First-principles data

DFT-PBEsol predicts that Ta5W4Zn (P4/mmm) has a C33 of 345.9 GPa, a C44 of 76.82 GPa, a polycrystalline Poisson's ratio ν (Hill average) of 0.352, a longitudinal wave velocity of the polycrystalline aggregate of 4.454 km/s, a vt (polycrystal) of 2.127 km/s and a Debye temperature from elastic constants of 280.5 K.

HISS predicts that BaCoGa6 (P4/mmm) has a C33 of 135.6 GPa, a C44 of 38.45 GPa and a polycrystalline Poisson's ratio ν (Hill average) of 0.263.

DFT-PBEsol gives Mo4Ni3 (P6/mmm) a C33 of 548.9 GPa, a C44 of 95.33 GPa and a polycrystalline Poisson's ratio ν (Hill average) of 0.331.

DFT-PBEsol predicts that PbHg3Se4 (I-42m) has a C33 of 52.65 GPa, a C44 of 2.93 GPa, a maximum phonon frequency at Γ (simulation cell) of 163.1 cm-1, a polycrystalline Poisson's ratio ν (Hill average) of 0.451, a longitudinal wave velocity of the polycrystalline aggregate of 2.639 km/s and a vt (polycrystal) of 0.788 km/s.

DFT-PBEsol predicts that BeAg2SiSe4 (I-4) has a C33 of 75.80 GPa, a C44 of 21.18 GPa, a maximum phonon frequency at Γ (simulation cell) of 477.4 cm-1, a median optical transition energy E_med of 4.636 eV, a polycrystalline Poisson's ratio ν (Hill average) of 0.362 and a longitudinal wave velocity of the polycrystalline aggregate of 4.134 km/s.

DFT (r2SCAN) predicts that CaYAsS (R3m) has a C33 of 114.7 GPa, a C44 of 51.25 GPa, a polycrystalline Poisson's ratio ν (Hill average) of 0.214, a longitudinal wave velocity of the polycrystalline aggregate of 5.641 km/s, a vt (polycrystal) of 3.401 km/s and a Debye temperature from elastic constants of 386.8 K.

DFT-PBEsol gives Cr4InAlC2 (P-6m2) a C33 of 347.4 GPa, a C44 of 121.7 GPa, a polycrystalline Poisson's ratio ν (Hill average) of 0.232, a longitudinal wave velocity of the polycrystalline aggregate of 7.251 km/s, a vt (polycrystal) of 4.284 km/s and a Debye temperature from elastic constants of 626.6 K.

DFT (r2SCAN) predicts that ordered Hf0.75Ti0.25As (P3m1) has a C33 of 221.4 GPa, a C44 of 120.4 GPa, a polycrystalline Poisson's ratio ν (Hill average) of 0.259, a longitudinal wave velocity of the polycrystalline aggregate of 4.915 km/s, a vt (polycrystal) of 2.802 km/s and a Debye temperature from elastic constants of 346.4 K.

DFT-PBEsol predicts that ordered In0.2Ga0.8As0.2Sb0.8 (R3m) has a C33 of 104.8 GPa, a C44 of 25.75 GPa, a polycrystalline Poisson's ratio ν (Hill average) of 0.268, a hardness (Vickers, empirical estimate) of 4.254 GPa, a longitudinal wave velocity of the polycrystalline aggregate of 3.998 km/s and a vt (polycrystal) of 2.251 km/s.

DFT-PBEsol predicts that AgSnBi (R-3m) has a C33 of 64.81 GPa, a C44 of 20.60 GPa, a polycrystalline Poisson's ratio ν (Hill average) of 0.349, a longitudinal wave velocity of the polycrystalline aggregate of 2.715 km/s, a vt (polycrystal) of 1.308 km/s and a Debye temperature from elastic constants of 144.2 K.

DFT-PBEsol gives ScHf2Si2 (P4/mbm) a C33 of 181.2 GPa, a C44 of 116.9 GPa, a polycrystalline Poisson's ratio ν (Hill average) of 0.232, a longitudinal wave velocity of the polycrystalline aggregate of 5.384 km/s, a vt (polycrystal) of 3.182 km/s and a Debye temperature from elastic constants of 402.0 K.

DFT (LDA) gives SrGa2S4 (I422) a C33 of 127.8 GPa, a C44 of 28.37 GPa, a maximum phonon frequency at Γ (simulation cell) of 402.2 cm-1, a polycrystalline Poisson's ratio ν (Hill average) of 0.251, a longitudinal wave velocity of the polycrystalline aggregate of 4.727 km/s and a vt (polycrystal) of 2.727 km/s.

rVV10 predicts that Ni5GaSe2 (I4/mmm) has a C33 of 62.61 GPa, a C44 of 19.15 GPa and a polycrystalline Poisson's ratio ν (Hill average) of 0.271.

DFT-PBEsol predicts that In7As3Sb4 (R3m) has a C33 of 86.01 GPa, a C44 of 19.63 GPa, a polycrystalline Poisson's ratio ν (Hill average) of 0.301 and a hardness (Vickers, empirical estimate) of 3.249 GPa.

hybrid DFT (HSE06) gives Li6AgPdGa4Al6 (P-62m) a C33 of 105.5 GPa, a C44 of 17.09 GPa, a maximum phonon frequency at Γ (simulation cell) of 372.4 cm-1, a mixing enthalpy with respect to P-62m Li3PdGa2Al3 and P-62m Li3AgGa2Al3 of 0.675 meV/atom, a polycrystalline Poisson's ratio ν (Hill average) of 0.276 and a longitudinal wave velocity of the polycrystalline aggregate of 5.210 km/s.

DFT-PBEsol gives TiTa5Pt2 (P-4m2) a C33 of 447.3 GPa, a C44 of 86.22 GPa, a polycrystalline Poisson's ratio ν (Hill average) of 0.293, a longitudinal wave velocity of the polycrystalline aggregate of 4.801 km/s, a vt (polycrystal) of 2.598 km/s and a Debye temperature from elastic constants of 337.9 K.

DFT-PBEsol gives Ta3Mo4 (R-3m) a C33 of 352.9 GPa, a C44 of 126.7 GPa, a polycrystalline Poisson's ratio ν (Hill average) of 0.313, a longitudinal wave velocity of the polycrystalline aggregate of 5.394 km/s, a vt (polycrystal) of 2.813 km/s and a Debye temperature from elastic constants of 370.3 K.

DFT-PBEsol predicts that NbCo4Al5 (P4/mmm) has a C33 of 263.7 GPa, a C44 of 143.7 GPa, a polycrystalline Poisson's ratio ν (Hill average) of 0.248, a longitudinal wave velocity of the polycrystalline aggregate of 7.235 km/s, a vt (polycrystal) of 4.186 km/s and a Debye temperature from elastic constants of 600.1 K.

rVV10 gives TaMo3Se6Te2 (P-6m2) a C33 of 54.08 GPa, a C44 of 13.65 GPa and a polycrystalline Poisson's ratio ν (Hill average) of 0.306.

DFT (r2SCAN) predicts that Mo2Mn3Co (R-3m) has a C33 of 493.1 GPa, a C44 of 125.9 GPa, a polycrystalline Poisson's ratio ν (Hill average) of 0.299, a longitudinal wave velocity of the polycrystalline aggregate of 7.138 km/s, a vt (polycrystal) of 3.819 km/s and a Debye temperature from elastic constants of 554.5 K.

DFT-PBEsol predicts that Ba6IrPt (R-3) has a C33 of 35.04 GPa, a C44 of 10.17 GPa, a polycrystalline Poisson's ratio ν (Hill average) of 0.258, a longitudinal wave velocity of the polycrystalline aggregate of 2.288 km/s, a vt (polycrystal) of 1.308 km/s and a Debye temperature from elastic constants of 121.3 K.

DFT-PBEsol gives RbLi2SbBr6 (R-3) a C33 of 18.66 GPa, a C44 of 4.34 GPa, a polycrystalline Poisson's ratio ν (Hill average) of 0.278, a longitudinal wave velocity of the polycrystalline aggregate of 2.485 km/s, a vt (polycrystal) of 1.377 km/s and a Debye temperature from elastic constants of 141.8 K.

DFT-PBEsol gives Nb2V3Rh (P63/mmc) a C33 of 351.6 GPa, a C44 of 79.54 GPa and a polycrystalline Poisson's ratio ν (Hill average) of 0.333.

DFT (r2SCAN) gives Pd4S (P-421c) a C33 of 198.5 GPa, a C44 of 33.78 GPa, a polycrystalline Poisson's ratio ν (Hill average) of 0.383, a longitudinal wave velocity of the polycrystalline aggregate of 4.546 km/s, a vt (polycrystal) of 1.983 km/s and a Debye temperature from elastic constants of 271.0 K.